FeNi3Si4 (R3); SevenNet-l3i5 (machine-learned potential) (remark: without LO-TO splitting); maximum zone-center phonon frequency (no LO-TO splitting): 371 cm^-1
CuInSn (I4mm), at a pressure of 3 GPa; WC; calculated E_gap: 0.00 eV
Sn3GeO4 (Cm); rev-vdW-DF2; formation energy from the elements: -1.39 eV/atom
TaNb₂W₄Al (P4/mmm), under biaxial strain of +1.2% in the (110) plane; SCAN; D(E) averaged from about 0.2 eV below to about 0.2 eV above EF: 0.830 states/eV per atom
SnSb (P6/mmm), at 6 GPa; r²SCAN; frequency of the lowest Γ-point optical mode (negative values denote imaginary frequencies): 29.27 cm^-1
LiCuMn2O4 (P-1), -2.4% biaxial strain in the (001) plane; GGA-PBE; cell parameter a: 3.157 Å; lattice constant b: 5.108 Å; c-axis length: 5.832 Å; calculated density: 4.410 g/cm³; mean distance to the closest neighbouring atom: 1.846 Å; smallest first-neighbour distance of copper: 1.822 Å
Al₈Se₇S (Cm), constrained to the Ga₈Se₇S lattice; PBE+D3(BJ); hole conductivity effective mass (directional harmonic mean): 0.387 m0
CdIn2S4 (Fd-3m); HSE06@PBE; calculated Eg^dir: 2.022 eV; vs measured: smallest direct gap = 2.62 eV (300 K, absorption)
příbramite (CuSbSe2) (Pnma), -2.4% biaxial strain in the (010) plane; GGA-PBE; E_strain: 6.796 meV/atom; avg. in-plane stress (+ = tension): -1.841 GPa
ZnN₂H₄Se (P2₁), constrained to the ZnN₂H₄Te lattice; LDA; effective mass of electrons: 0.36 m0
anatase titanium dioxide (I4₁/amd), uniaxially strained by +0.5% along [110]; GFN1-xTB (tight binding); E_strain: 0.149 meV/atom; uniaxial normal stress (compression negative): 0.938 GPa
KAg₂SbS₄ (I4̄2m); PET-OMAD-S (machine-learned potential); formation energy from the elements: -0.37 eV/atom
TlYTe₂ (I4/mcm); LDA (remark: doubtful); hole conductivity effective mass (directional harmonic mean): 0.226 m0
CdHgSe₂ (P3m1), uniaxially strained by +2.4% along [11̄00]; GGA-PBE; frequency of the lowest Γ-point optical mode (negative values denote imaginary frequencies): 27.47 cm^-1
NbW2Mo3 (C2/m), +0.8% biaxial strain in the (010) plane; r²SCAN; D(E) averaged from about 0.2 eV below to about 0.2 eV above EF: 0.435 states/eV per atom; E_strain: 2.610 meV/atom; avg. in-plane stress (+ = tension): 3.286 GPa
AlBAs₂ (P6̄m2); r²SCAN+D3(BJ) (remark: doubtful: it relaxed to a cell whose proportions differ from the given one's by over 8%); calculated E_gap: 0.36 eV